Relaxed structures from a DFT study of these cases:
- a 2-atom Nb cluster on bare MgO(100)
- a single Nb adatom on bare MgO(100)
- a 3-atom Nb cluster on bare MgO(100)
- a 4-atom Nb cluster on bare MgO(100)
- a 5-atom Nb cluster on bare MgO(100)
- a 6-atom Nb cluster on bare MgO(100)

They can include metastable forms and reference structures, such as a clean host or a free molecule. Learned potentials proposed many of the starting structures, and made any amorphous part.

A slab (Mg48NbO48, net moment 5 μB), relaxed in r2SCAN+rVV10 with the first 32 atoms held:
97
Lattice="11.8655 0 0 0 11.8655 0 0 0 22.7" pbc="T T F"
O 1.465 1.476 2
O 4.431 1.476 2
O 7.398 1.476 2
O 10.364 1.476 2
Mg 2.948 2.96 2.04
Mg 5.915 2.96 2.04
Mg 8.881 2.96 2.04
Mg 11.847 2.96 2.04
O 1.465 4.443 2
O 4.431 4.443 2
O 7.398 4.443 2
O 10.364 4.443 2
Mg 2.948 5.926 2.04
Mg 5.915 5.926 2.04
Mg 8.881 5.926 2.04
Mg 11.847 5.926 2.04
O 1.465 7.409 2
O 4.431 7.409 2
O 7.398 7.409 2
O 10.364 7.409 2
Mg 2.948 8.892 2.04
Mg 5.915 8.892 2.04
Mg 8.881 8.892 2.04
Mg 11.847 8.892 2.04
O 1.465 10.376 2
O 4.431 10.376 2
O 7.398 10.376 2
O 10.364 10.376 2
Mg 2.948 11.859 2.04
Mg 5.915 11.859 2.04
Mg 8.881 11.859 2.04
Mg 11.847 11.859 2.04
O 2.955 0 4.134
O 5.908 0 4.133
Mg 1.464 1.476 4.124
Mg 4.431 1.476 4.115
Mg 7.399 1.476 4.125
Mg 10.364 1.476 4.119
O 2.955 2.953 4.133
O 5.908 2.953 4.133
O 8.881 2.961 4.118
O 11.847 2.961 4.118
Mg 1.462 4.446 4.119
Mg 4.431 4.444 4.125
Mg 7.401 4.446 4.119
Mg 10.364 4.444 4.12
O 2.947 5.926 4.118
O 5.916 5.926 4.118
O 8.882 5.927 4.118
O 11.846 5.927 4.118
Mg 1.464 7.409 4.12
Mg 4.431 7.409 4.119
Mg 7.399 7.409 4.12
Mg 10.364 7.409 4.119
O 2.947 8.892 4.118
O 5.916 8.892 4.118
O 8.882 8.891 4.118
O 11.846 8.891 4.118
Mg 1.462 10.372 4.118
Mg 4.431 10.375 4.124
Mg 7.401 10.372 4.119
Mg 10.364 10.375 4.12
O 8.881 11.857 4.118
O 11.847 11.857 4.118
O 1.459 1.476 6.226
O 7.404 1.476 6.226
O 10.364 1.476 6.237
Mg 2.909 2.998 6.22
Mg 5.953 2.998 6.22
Mg 8.887 2.96 6.202
Mg 11.841 2.96 6.202
O 4.431 4.449 6.226
O 10.364 4.443 6.238
O 1.455 4.453 6.233
O 7.408 4.453 6.233
Mg 2.948 5.933 6.202
Mg 5.915 5.933 6.202
Mg 8.883 5.928 6.202
Mg 11.845 5.928 6.202
O 1.465 7.409 6.238
O 4.431 7.409 6.237
O 7.398 7.409 6.238
O 10.364 7.409 6.239
Mg 2.948 8.886 6.202
Mg 5.915 8.886 6.202
Mg 8.883 8.89 6.202
Mg 11.845 8.89 6.201
O 1.455 10.366 6.233
O 4.431 10.369 6.226
O 7.408 10.366 6.233
O 10.364 10.375 6.238
Mg 2.909 11.82 6.22
Mg 5.953 11.82 6.22
Mg 8.887 11.859 6.202
Mg 11.841 11.859 6.202
O 4.431 1.476 6.321
Nb 4.433 1.476 8.529

A slab (Mg48NbO48, net moment 5 μB), relaxed in PBEsol with the first 32 atoms held:
97
Lattice="11.8655 0 0 0 11.8655 0 0 0 22.7" pbc="T T F"
O 1.465 1.476 2
O 4.431 1.476 2
O 7.398 1.476 2
O 10.364 1.476 2
Mg 2.948 2.96 2.04
Mg 5.915 2.96 2.04
Mg 8.881 2.96 2.04
Mg 11.847 2.96 2.04
O 1.465 4.443 2
O 4.431 4.443 2
O 7.398 4.443 2
O 10.364 4.443 2
Mg 2.948 5.926 2.04
Mg 5.915 5.926 2.04
Mg 8.881 5.926 2.04
Mg 11.847 5.926 2.04
O 1.465 7.409 2
O 4.431 7.409 2
O 7.398 7.409 2
O 10.364 7.409 2
Mg 2.948 8.892 2.04
Mg 5.915 8.892 2.04
Mg 8.881 8.892 2.04
Mg 11.847 8.892 2.04
O 1.465 10.376 2
O 4.431 10.376 2
O 7.398 10.376 2
O 10.364 10.376 2
Mg 2.948 11.859 2.04
Mg 5.915 11.859 2.04
Mg 8.881 11.859 2.04
Mg 11.847 11.859 2.04
O 2.955 0 4.149
O 5.908 0 4.149
Mg 1.464 1.476 4.139
Mg 4.431 1.476 4.126
Mg 7.398 1.476 4.14
Mg 10.364 1.476 4.133
O 2.955 2.953 4.149
O 5.908 2.953 4.149
O 8.881 2.961 4.131
O 11.847 2.961 4.131
Mg 1.462 4.446 4.133
Mg 4.431 4.443 4.14
Mg 7.401 4.446 4.133
Mg 10.364 4.444 4.134
O 2.947 5.926 4.131
O 5.916 5.926 4.131
O 8.882 5.927 4.131
O 11.846 5.927 4.131
Mg 1.464 7.409 4.134
Mg 4.431 7.409 4.133
Mg 7.399 7.409 4.134
Mg 10.364 7.409 4.132
O 2.947 8.893 4.131
O 5.916 8.893 4.131
O 8.882 8.891 4.131
O 11.846 8.891 4.131
Mg 1.462 10.372 4.133
Mg 4.431 10.375 4.139
Mg 7.401 10.372 4.133
Mg 10.364 10.374 4.134
O 8.881 11.857 4.131
O 11.847 11.857 4.131
Mg 8.889 2.96 6.228
Mg 11.84 2.96 6.228
Mg 2.947 5.934 6.228
Mg 5.915 5.934 6.228
Mg 8.884 5.929 6.226
Mg 11.845 5.929 6.226
Mg 2.947 8.885 6.228
Mg 5.915 8.885 6.228
Mg 8.884 8.89 6.226
Mg 11.845 8.89 6.226
Mg 8.889 11.858 6.228
Mg 11.84 11.858 6.228
O 1.457 1.476 6.255
O 7.406 1.476 6.255
O 10.364 1.476 6.267
Mg 2.906 3.002 6.252
Mg 5.957 3.002 6.252
O 10.364 4.443 6.268
O 1.453 4.455 6.263
O 4.431 4.451 6.255
O 7.41 4.455 6.263
O 1.464 7.409 6.268
O 4.431 7.409 6.266
O 7.398 7.409 6.268
O 10.364 7.409 6.269
O 1.453 10.363 6.263
O 4.431 10.367 6.255
O 7.41 10.363 6.263
O 10.364 10.375 6.268
Mg 2.906 11.816 6.252
Mg 5.957 11.816 6.252
O 4.431 1.476 6.356
Nb 4.431 1.476 8.515

A slab (Mg48NbO48, net moment 5 μB), relaxed in rev-vdW-DF2 with the first 32 atoms held:
97
Lattice="11.8655 0 0 0 11.8655 0 0 0 22.7" pbc="T T F"
O 1.465 1.476 2
O 4.431 1.476 2
O 7.398 1.476 2
O 10.364 1.476 2
Mg 2.948 2.96 2.04
Mg 5.915 2.96 2.04
Mg 8.881 2.96 2.04
Mg 11.847 2.96 2.04
O 1.465 4.443 2
O 4.431 4.443 2
O 7.398 4.443 2
O 10.364 4.443 2
Mg 2.948 5.926 2.04
Mg 5.915 5.926 2.04
Mg 8.881 5.926 2.04
Mg 11.847 5.926 2.04
O 1.465 7.409 2
O 4.431 7.409 2
O 7.398 7.409 2
O 10.364 7.409 2
Mg 2.948 8.892 2.04
Mg 5.915 8.892 2.04
Mg 8.881 8.892 2.04
Mg 11.847 8.892 2.04
O 1.465 10.376 2
O 4.431 10.376 2
O 7.398 10.376 2
O 10.364 10.376 2
Mg 2.948 11.859 2.04
Mg 5.915 11.859 2.04
Mg 8.881 11.859 2.04
Mg 11.847 11.859 2.04
Mg 4.431 1.476 4.139
Mg 10.364 1.476 4.148
O 8.881 2.961 4.148
O 11.847 2.961 4.148
Mg 1.462 4.446 4.149
Mg 7.401 4.446 4.149
Mg 10.364 4.444 4.15
O 2.947 5.926 4.148
O 5.916 5.926 4.148
O 8.882 5.927 4.148
O 11.846 5.927 4.148
Mg 1.464 7.409 4.15
Mg 4.431 7.409 4.148
Mg 7.399 7.409 4.15
Mg 10.364 7.409 4.148
O 2.947 8.893 4.148
O 5.916 8.893 4.148
O 8.882 8.891 4.148
O 11.846 8.891 4.148
Mg 1.462 10.373 4.149
Mg 7.401 10.373 4.149
Mg 10.364 10.374 4.15
O 8.881 11.857 4.148
O 11.847 11.857 4.148
O 2.955 0.001 4.165
O 5.907 0.001 4.165
Mg 1.464 1.476 4.156
Mg 7.399 1.476 4.156
O 2.955 2.952 4.165
O 5.907 2.952 4.165
Mg 4.431 4.444 4.156
Mg 4.431 10.375 4.156
O 1.459 1.476 6.283
O 7.404 1.476 6.283
O 10.364 1.476 6.296
Mg 2.908 3 6.286
Mg 5.955 3 6.286
Mg 8.888 2.96 6.264
Mg 11.84 2.96 6.264
O 4.431 4.449 6.283
O 10.364 4.443 6.297
O 1.454 4.454 6.292
O 7.409 4.454 6.292
Mg 2.948 5.933 6.264
Mg 5.915 5.933 6.264
Mg 8.883 5.928 6.263
Mg 11.845 5.928 6.263
O 1.464 7.409 6.297
O 4.431 7.409 6.296
O 7.398 7.409 6.297
O 10.364 7.409 6.298
Mg 2.948 8.885 6.264
Mg 5.915 8.885 6.264
Mg 8.883 8.89 6.263
Mg 11.845 8.89 6.263
O 1.454 10.365 6.292
O 4.431 10.369 6.283
O 7.409 10.365 6.292
O 10.364 10.375 6.297
Mg 2.908 11.819 6.286
Mg 5.955 11.819 6.286
Mg 8.888 11.858 6.264
Mg 11.84 11.858 6.264
O 4.431 1.476 6.401
Nb 4.431 1.476 8.594

A slab (Mg48Nb2O48), relaxed in r2SCAN+rVV10 with the first 32 atoms held:
98
Lattice="11.8655 0 0 0 11.8655 0 0 0 22.7" pbc="T T F"
O 1.465 1.476 2
O 4.431 1.476 2
O 7.398 1.476 2
O 10.364 1.476 2
Mg 2.948 2.96 2.04
Mg 5.915 2.96 2.04
Mg 8.881 2.96 2.04
Mg 11.847 2.96 2.04
O 1.465 4.443 2
O 4.431 4.443 2
O 7.398 4.443 2
O 10.364 4.443 2
Mg 2.948 5.926 2.04
Mg 5.915 5.926 2.04
Mg 8.881 5.926 2.04
Mg 11.847 5.926 2.04
O 1.465 7.409 2
O 4.431 7.409 2
O 7.398 7.409 2
O 10.364 7.409 2
Mg 2.948 8.892 2.04
Mg 5.915 8.892 2.04
Mg 8.881 8.892 2.04
Mg 11.847 8.892 2.04
O 1.465 10.376 2
O 4.431 10.376 2
O 7.398 10.376 2
O 10.364 10.376 2
Mg 2.948 11.859 2.04
Mg 5.915 11.859 2.04
Mg 8.881 11.859 2.04
Mg 11.847 11.859 2.04
Mg 1.471 1.481 4.12
Mg 4.431 1.478 4.117
Mg 7.392 1.481 4.12
Mg 10.364 1.473 4.13
O 2.95 2.964 4.114
O 5.913 2.964 4.113
O 8.887 2.954 4.129
O 11.841 2.954 4.129
Mg 1.469 4.446 4.117
Mg 4.431 4.444 4.117
Mg 7.393 4.446 4.117
Mg 10.364 4.445 4.119
O 2.95 5.926 4.116
O 5.913 5.926 4.116
O 8.878 5.926 4.114
O 11.85 5.926 4.114
Mg 1.469 7.406 4.117
Mg 4.431 7.408 4.117
Mg 7.393 7.406 4.117
Mg 10.364 7.407 4.119
O 2.95 8.888 4.114
O 5.913 8.888 4.113
O 8.887 8.898 4.129
O 11.841 8.898 4.129
Mg 1.471 10.371 4.12
Mg 4.431 10.374 4.117
Mg 7.392 10.371 4.12
Mg 10.364 10.379 4.13
O 2.948 11.859 4.116
O 5.915 11.859 4.116
O 8.89 11.859 4.147
O 11.838 11.859 4.147
O 1.485 1.496 6.214
O 4.431 1.477 6.232
O 7.378 1.496 6.215
Mg 0.011 3.003 6.211
Mg 2.957 2.963 6.2
Mg 5.906 2.963 6.2
Mg 8.851 3.003 6.212
O 4.431 4.444 6.235
O 1.472 4.453 6.232
O 7.391 4.452 6.232
O 10.364 4.452 6.221
Mg 2.952 5.926 6.201
Mg 5.911 5.926 6.201
Mg 8.881 5.926 6.199
Mg 11.847 5.926 6.199
O 1.472 7.399 6.232
O 4.431 7.408 6.235
O 7.391 7.399 6.232
O 10.364 7.401 6.221
Mg 0.011 8.849 6.212
Mg 8.851 8.849 6.212
Mg 2.957 8.889 6.2
Mg 5.906 8.889 6.2
O 1.485 10.356 6.215
O 4.431 10.375 6.233
O 7.378 10.356 6.215
Mg 0.084 11.859 6.239
Mg 2.964 11.859 6.206
Mg 5.898 11.859 6.206
Mg 8.779 11.858 6.24
O 10.364 1.502 6.314
O 10.364 10.349 6.314
Nb 10.364 1.056 8.499
Nb 10.367 10.795 8.499

A slab (Mg48Nb2O48, net moment 2 μB), relaxed in r2SCAN+rVV10 with the first 32 atoms held:
98
Lattice="11.8655 0 0 0 11.8655 0 0 0 22.7" pbc="T T F"
O 1.465 1.476 2
O 4.431 1.476 2
O 7.398 1.476 2
O 10.364 1.476 2
Mg 2.948 2.96 2.04
Mg 5.915 2.96 2.04
Mg 8.881 2.96 2.04
Mg 11.847 2.96 2.04
O 1.465 4.443 2
O 4.431 4.443 2
O 7.398 4.443 2
O 10.364 4.443 2
Mg 2.948 5.926 2.04
Mg 5.915 5.926 2.04
Mg 8.881 5.926 2.04
Mg 11.847 5.926 2.04
O 1.465 7.409 2
O 4.431 7.409 2
O 7.398 7.409 2
O 10.364 7.409 2
Mg 2.948 8.892 2.04
Mg 5.915 8.892 2.04
Mg 8.881 8.892 2.04
Mg 11.847 8.892 2.04
O 1.465 10.376 2
O 4.431 10.376 2
O 7.398 10.376 2
O 10.364 10.376 2
Mg 2.948 11.859 2.04
Mg 5.915 11.859 2.04
Mg 8.881 11.859 2.04
Mg 11.847 11.859 2.04
Mg 1.467 1.476 4.121
Mg 4.432 1.476 4.118
Mg 7.397 1.476 4.121
Mg 10.365 1.476 4.121
O 2.95 2.958 4.117
O 5.914 2.958 4.116
O 8.881 2.961 4.119
O 11.848 2.961 4.12
Mg 1.472 4.436 4.117
Mg 4.432 4.442 4.121
Mg 7.391 4.436 4.117
Mg 10.365 4.439 4.124
O 2.947 5.925 4.12
O 5.916 5.925 4.119
O 8.89 5.934 4.133
O 11.84 5.934 4.132
Mg 1.469 7.41 4.124
Mg 4.432 7.409 4.121
Mg 7.395 7.41 4.124
Mg 10.364 7.41 4.111
O 2.947 8.893 4.12
O 5.916 8.893 4.119
O 8.89 8.884 4.135
O 11.84 8.884 4.133
Mg 1.472 10.382 4.118
Mg 4.432 10.377 4.121
Mg 7.392 10.382 4.118
Mg 10.365 10.379 4.125
O 2.95 11.86 4.117
O 5.913 11.86 4.116
O 8.881 11.858 4.119
O 11.848 11.858 4.119
Mg 8.88 0.001 6.21
Mg 11.849 0.001 6.209
O 1.466 1.476 6.237
O 4.433 1.476 6.236
O 7.399 1.477 6.237
O 10.365 1.477 6.236
Mg 2.953 2.956 6.204
Mg 5.913 2.956 6.204
Mg 8.88 2.951 6.209
Mg 11.85 2.95 6.209
O 1.477 4.431 6.228
O 4.432 4.442 6.237
O 7.387 4.431 6.226
O 10.366 4.446 6.232
Mg 0.033 5.876 6.204
Mg 2.958 5.925 6.209
Mg 5.907 5.925 6.21
Mg 8.83 5.875 6.206
O 1.464 7.408 6.231
O 4.432 7.409 6.236
O 7.402 7.408 6.228
Mg 0.033 8.944 6.212
Mg 2.958 8.894 6.209
Mg 5.907 8.894 6.21
Mg 8.83 8.945 6.214
O 1.478 10.387 6.227
O 4.432 10.376 6.237
O 7.386 10.388 6.225
O 10.366 10.373 6.227
Mg 2.952 11.862 6.204
Mg 5.913 11.861 6.204
O 10.368 7.405 6.359
Nb 10.351 7.42 8.566
Nb 10.269 7.603 10.594

A slab (Mg48Nb2O48), relaxed in PBEsol with the first 32 atoms held:
98
Lattice="11.8655 0 0 0 11.8655 0 0 0 22.7" pbc="T T F"
O 1.465 1.476 2
O 4.431 1.476 2
O 7.398 1.476 2
O 10.364 1.476 2
Mg 2.948 2.96 2.04
Mg 5.915 2.96 2.04
Mg 8.881 2.96 2.04
Mg 11.847 2.96 2.04
O 1.465 4.443 2
O 4.431 4.443 2
O 7.398 4.443 2
O 10.364 4.443 2
Mg 2.948 5.926 2.04
Mg 5.915 5.926 2.04
Mg 8.881 5.926 2.04
Mg 11.847 5.926 2.04
O 1.465 7.409 2
O 4.431 7.409 2
O 7.398 7.409 2
O 10.364 7.409 2
Mg 2.948 8.892 2.04
Mg 5.915 8.892 2.04
Mg 8.881 8.892 2.04
Mg 11.847 8.892 2.04
O 1.465 10.376 2
O 4.431 10.376 2
O 7.398 10.376 2
O 10.364 10.376 2
Mg 2.948 11.859 2.04
Mg 5.915 11.859 2.04
Mg 8.881 11.859 2.04
Mg 11.847 11.859 2.04
Mg 1.47 1.481 4.135
Mg 4.431 1.477 4.13
Mg 7.393 1.481 4.135
Mg 10.364 1.471 4.141
O 2.95 2.965 4.126
O 5.913 2.965 4.126
O 8.888 2.953 4.145
O 11.84 2.953 4.145
Mg 1.468 4.445 4.132
Mg 4.431 4.444 4.13
Mg 7.395 4.445 4.132
Mg 10.364 4.443 4.135
O 2.949 5.926 4.129
O 5.913 5.926 4.129
O 8.878 5.926 4.128
O 11.85 5.926 4.128
Mg 1.468 7.407 4.132
Mg 4.431 7.407 4.13
Mg 7.395 7.407 4.132
Mg 10.364 7.409 4.135
O 2.95 8.887 4.126
O 5.913 8.887 4.126
O 8.888 8.899 4.145
O 11.84 8.899 4.145
Mg 1.47 10.371 4.135
Mg 4.431 10.374 4.13
Mg 7.393 10.371 4.135
Mg 10.364 10.381 4.141
O 2.949 11.859 4.128
O 5.914 11.859 4.128
O 8.889 11.859 4.161
O 11.839 11.859 4.161
O 1.491 1.498 6.243
O 7.372 1.498 6.243
Mg 0.012 3.001 6.247
Mg 2.958 2.963 6.223
Mg 5.905 2.963 6.224
Mg 8.851 3.001 6.247
Mg 2.951 5.926 6.225
Mg 5.911 5.926 6.225
Mg 8.881 5.926 6.225
Mg 11.847 5.926 6.225
Mg 0.012 8.851 6.247
Mg 2.958 8.889 6.224
Mg 5.905 8.889 6.224
Mg 8.851 8.851 6.247
O 1.491 10.354 6.243
O 7.372 10.354 6.243
Mg 2.966 11.859 6.229
Mg 5.896 11.859 6.229
O 4.431 1.478 6.262
O 10.364 1.502 6.346
O 4.431 4.444 6.265
O 1.473 4.453 6.264
O 7.39 4.453 6.264
O 10.364 4.453 6.253
O 1.473 7.399 6.264
O 4.431 7.408 6.265
O 7.39 7.399 6.264
O 10.364 7.399 6.253
O 4.431 10.374 6.262
O 10.364 10.35 6.346
Mg 0.09 11.859 6.274
Mg 8.772 11.859 6.274
Nb 10.364 1.037 8.499
Nb 10.365 10.816 8.498

A slab (Mg48Nb2O48), relaxed in rev-vdW-DF2 with the first 32 atoms held:
98
Lattice="11.8655 0 0 0 11.8655 0 0 0 22.7" pbc="T T F"
O 1.465 1.476 2
O 4.431 1.476 2
O 7.398 1.476 2
O 10.364 1.476 2
Mg 2.948 2.96 2.04
Mg 5.915 2.96 2.04
Mg 8.881 2.96 2.04
Mg 11.847 2.96 2.04
O 1.465 4.443 2
O 4.431 4.443 2
O 7.398 4.443 2
O 10.364 4.443 2
Mg 2.948 5.926 2.04
Mg 5.915 5.926 2.04
Mg 8.881 5.926 2.04
Mg 11.847 5.926 2.04
O 1.465 7.409 2
O 4.431 7.409 2
O 7.398 7.409 2
O 10.364 7.409 2
Mg 2.948 8.892 2.04
Mg 5.915 8.892 2.04
Mg 8.881 8.892 2.04
Mg 11.847 8.892 2.04
O 1.465 10.376 2
O 4.431 10.376 2
O 7.398 10.376 2
O 10.364 10.376 2
Mg 2.948 11.859 2.04
Mg 5.915 11.859 2.04
Mg 8.881 11.859 2.04
Mg 11.847 11.859 2.04
Mg 4.431 1.477 4.146
O 2.95 2.964 4.144
O 5.913 2.964 4.143
Mg 1.468 4.445 4.148
Mg 4.431 4.444 4.146
Mg 7.394 4.445 4.148
O 2.95 5.926 4.146
O 5.913 5.926 4.146
O 8.878 5.926 4.144
O 11.85 5.926 4.144
Mg 1.468 7.407 4.148
Mg 4.431 7.408 4.146
Mg 7.394 7.407 4.148
O 2.95 8.888 4.144
O 5.913 8.888 4.143
Mg 4.431 10.375 4.146
O 2.948 11.859 4.146
O 5.914 11.859 4.146
Mg 1.47 1.48 4.152
Mg 7.393 1.48 4.152
Mg 10.364 1.472 4.155
O 8.888 2.953 4.161
O 11.84 2.953 4.161
Mg 10.364 4.444 4.151
Mg 10.364 7.408 4.151
O 8.888 8.899 4.161
O 11.84 8.899 4.161
Mg 1.47 10.372 4.152
Mg 7.393 10.372 4.152
Mg 10.364 10.38 4.155
O 8.891 11.859 4.179
O 11.838 11.859 4.179
O 1.486 1.496 6.272
O 4.431 1.477 6.292
O 7.376 1.496 6.272
Mg 0.01 3 6.278
Mg 2.957 2.963 6.261
Mg 5.906 2.963 6.261
Mg 8.852 3 6.279
O 4.431 4.444 6.295
O 1.472 4.452 6.293
O 7.391 4.452 6.293
O 10.364 4.451 6.281
Mg 2.951 5.926 6.262
Mg 5.911 5.926 6.262
Mg 8.881 5.926 6.261
Mg 11.847 5.926 6.261
O 1.472 7.4 6.293
O 4.431 7.408 6.295
O 7.391 7.4 6.293
O 10.364 7.401 6.281
Mg 0.01 8.852 6.278
Mg 2.957 8.889 6.261
Mg 5.906 8.889 6.261
Mg 8.852 8.852 6.279
O 1.486 10.356 6.272
O 4.431 10.375 6.292
O 7.376 10.356 6.273
Mg 0.081 11.859 6.308
Mg 2.964 11.859 6.267
Mg 5.899 11.859 6.267
Mg 8.781 11.859 6.308
O 10.364 1.5 6.387
O 10.364 10.352 6.387
Nb 10.364 1.042 8.577
Nb 10.365 10.81 8.577

A slab (Mg48Nb2O48), relaxed in PBEsol with the first 32 atoms held:
98
Lattice="11.8655 0 0 0 11.8655 0 0 0 22.7" pbc="T T F"
O 1.465 1.476 2
O 4.431 1.476 2
O 7.398 1.476 2
O 10.364 1.476 2
Mg 2.948 2.96 2.04
Mg 5.915 2.96 2.04
Mg 8.881 2.96 2.04
Mg 11.847 2.96 2.04
O 1.465 4.443 2
O 4.431 4.443 2
O 7.398 4.443 2
O 10.364 4.443 2
Mg 2.948 5.926 2.04
Mg 5.915 5.926 2.04
Mg 8.881 5.926 2.04
Mg 11.847 5.926 2.04
O 1.465 7.409 2
O 4.431 7.409 2
O 7.398 7.409 2
O 10.364 7.409 2
Mg 2.948 8.892 2.04
Mg 5.915 8.892 2.04
Mg 8.881 8.892 2.04
Mg 11.847 8.892 2.04
O 1.465 10.376 2
O 4.431 10.376 2
O 7.398 10.376 2
O 10.364 10.376 2
Mg 2.948 11.859 2.04
Mg 5.915 11.859 2.04
Mg 8.881 11.859 2.04
Mg 11.847 11.859 2.04
Mg 1.467 1.476 4.129
Mg 4.43 1.476 4.129
Mg 7.397 1.476 4.13
Mg 10.366 1.476 4.13
O 2.948 2.958 4.13
O 5.91 2.958 4.126
O 8.882 2.959 4.129
O 11.853 2.958 4.126
Mg 1.468 4.439 4.132
Mg 4.43 4.44 4.132
Mg 7.394 4.438 4.136
Mg 10.37 4.438 4.135
O 2.949 5.923 4.129
O 5.922 5.934 4.146
O 11.842 5.933 4.144
Mg 1.465 7.409 4.136
Mg 4.431 7.409 4.136
Mg 7.403 7.409 4.141
Mg 10.36 7.41 4.14
O 2.948 8.895 4.129
O 5.921 8.885 4.146
O 11.841 8.885 4.144
Mg 1.467 10.378 4.132
Mg 4.429 10.379 4.131
Mg 7.393 10.381 4.135
Mg 10.369 10.38 4.135
O 2.948 11.86 4.13
O 5.909 11.861 4.126
O 8.881 11.86 4.128
O 11.852 11.86 4.126
O 8.881 5.934 4.161
O 8.88 8.884 4.162
Mg 5.911 0.003 6.223
Mg 8.881 0.012 6.23
Mg 11.851 0.002 6.224
Mg 5.912 2.95 6.224
Mg 8.881 2.942 6.229
Mg 11.852 2.95 6.224
Mg 2.949 2.956 6.226
O 7.378 4.417 6.244
O 10.387 4.417 6.243
Mg 0.024 5.895 6.246
Mg 2.949 5.926 6.225
Mg 5.875 5.896 6.249
Mg 0.022 8.921 6.249
Mg 2.948 8.892 6.225
Mg 5.872 8.923 6.247
O 7.376 10.402 6.243
O 10.385 10.401 6.243
Mg 2.948 11.862 6.225
O 1.466 1.476 6.265
O 4.43 1.476 6.265
O 7.397 1.477 6.262
O 10.366 1.476 6.262
O 1.476 4.435 6.264
O 4.422 4.435 6.265
Mg 8.886 5.817 6.273
O 1.474 7.409 6.254
O 4.422 7.409 6.254
O 10.39 7.407 6.344
Mg 8.88 9.003 6.272
O 1.475 10.383 6.264
O 4.421 10.383 6.264
O 7.373 7.411 6.351
Nb 7.842 7.409 8.498
Nb 9.928 7.41 8.495

A slab (Mg48Nb2O48), relaxed in rev-vdW-DF2 with the first 32 atoms held:
98
Lattice="11.8655 0 0 0 11.8655 0 0 0 22.7" pbc="T T F"
O 1.465 1.476 2
O 4.431 1.476 2
O 7.398 1.476 2
O 10.364 1.476 2
Mg 2.948 2.96 2.04
Mg 5.915 2.96 2.04
Mg 8.881 2.96 2.04
Mg 11.847 2.96 2.04
O 1.465 4.443 2
O 4.431 4.443 2
O 7.398 4.443 2
O 10.364 4.443 2
Mg 2.948 5.926 2.04
Mg 5.915 5.926 2.04
Mg 8.881 5.926 2.04
Mg 11.847 5.926 2.04
O 1.465 7.409 2
O 4.431 7.409 2
O 7.398 7.409 2
O 10.364 7.409 2
Mg 2.948 8.892 2.04
Mg 5.915 8.892 2.04
Mg 8.881 8.892 2.04
Mg 11.847 8.892 2.04
O 1.465 10.376 2
O 4.431 10.376 2
O 7.398 10.376 2
O 10.364 10.376 2
Mg 2.948 11.859 2.04
Mg 5.915 11.859 2.04
Mg 8.881 11.859 2.04
Mg 11.847 11.859 2.04
Mg 1.468 1.479 4.148
Mg 4.431 1.478 4.146
Mg 7.394 1.478 4.148
O 2.949 2.96 4.146
O 5.913 2.959 4.146
O 8.878 2.96 4.145
O 11.85 2.96 4.145
Mg 1.468 4.441 4.147
Mg 4.431 4.441 4.146
Mg 7.394 4.441 4.147
O 2.949 5.922 4.144
O 5.913 5.921 4.143
Mg 4.431 7.408 4.147
O 2.948 8.892 4.146
O 5.914 8.892 4.145
Mg 4.431 10.376 4.148
O 2.949 11.863 4.144
O 5.913 11.863 4.144
Mg 10.364 1.477 4.15
Mg 10.364 4.443 4.152
O 8.888 5.933 4.162
O 11.84 5.933 4.161
Mg 1.47 7.405 4.153
Mg 7.393 7.405 4.153
Mg 10.364 7.413 4.157
O 8.891 8.892 4.178
O 11.837 8.893 4.179
Mg 1.471 10.38 4.152
Mg 7.392 10.379 4.152
Mg 10.364 10.371 4.153
O 8.888 11.851 4.162
O 11.84 11.851 4.162
Mg 0.011 0.033 6.278
Mg 8.852 0.032 6.28
O 1.472 1.486 6.293
O 4.431 1.478 6.294
O 7.39 1.485 6.293
O 10.364 1.483 6.281
Mg 2.951 2.959 6.262
Mg 5.911 2.959 6.262
Mg 8.881 2.958 6.261
Mg 11.847 2.959 6.261
O 1.472 4.434 6.293
O 4.431 4.441 6.294
O 7.39 4.433 6.293
O 10.364 4.435 6.282
Mg 0.011 5.887 6.279
Mg 2.957 5.923 6.261
Mg 5.905 5.923 6.261
Mg 8.85 5.886 6.278
O 1.487 7.39 6.272
O 4.431 7.408 6.292
O 7.376 7.389 6.272
Mg 0.08 8.895 6.306
Mg 2.964 8.892 6.267
Mg 5.899 8.891 6.267
Mg 8.783 8.893 6.308
O 1.486 10.395 6.272
O 4.431 10.376 6.292
O 7.377 10.395 6.272
Mg 2.957 11.862 6.261
Mg 5.906 11.862 6.261
O 10.364 7.387 6.388
O 10.364 10.397 6.389
Nb 10.369 7.845 8.581
Nb 10.364 9.942 8.579
